Simulation summary

Substitutional bismuth on the tellurium site in trigonal Cd3ZnSe3Te (space group P3m1, no. 156) (1 out of 4) was studied in revPBE (remark: doubtful: the moment doesn't fit the electron count, so bands are partly filled on this k-mesh), where its total spin moment ms of the cell equals 0.556 Bohr magnetons and its largest on-site spin moment equals 0.252 Bohr magnetons.